Simulation summary

Ga3TeSeS (space group Cm) by DFT-LDA => formation energy from the elements -0.52 eV per atom
AlNiCo2 (space group P4/mmm) by r2SCAN meta-GGA => density of states within about 0.4 eV of the Fermi energy 0.702 states/eV per atom, electron spin polarization in an energy window around E_F -60.80 %, largest local magnetic moment (spin contribution) 1.681 μB
ZnCd4STe4 (space group R3m) by Stillinger-Weber (force field) (remark: without LO-TO splitting) => highest optical phonon frequency at Γ 337 cm^-1
Sn3MoS4Te4 (space group Cm), Se_Te center (4-fold site), 1 out of 8 by DFT (PBEsol) (remark: doubtful: the cells may differ in a second way, such as a distortion that only some of them made, so their differences needn't come from the stated change) => density of states within about 0.4 eV of the Fermi energy 0.453 states/eV per atom